According to r2SCAN+U, NbVO5 (space group Pnma) has a net magnetic moment μ of 0.00 μB/atom.
At the Boltzmann equation in r2SCAN+rVV10 level, GaAl3P4 (space group P3m1) (temperature: 300, grain: 20) shows an orientation-averaged phonon thermal conductivity at room temperature from r²SCAN Boltzmann transport calculations of 55.56 W/m·K, a lowest directional κL at room temperature (r2SCAN, phonon BTE) of 37.60 W/m·K, a lattice thermal conductivity anisotropy ratio κ_max/κ_min at room temperature (BTE, r2SCAN) of 1.72, a mean relative spectral width of the phonon modes at room temperature from Boltzmann transport theory at the r²SCAN level of 0.43 %, a r2SCAN BTE coherent share of κ_lat at room temperature of 0.13 % and an average lattice thermal conductivity at room temperature for a grain size of 20 nm (r2SCAN+rVV10) of 8 W/m·K.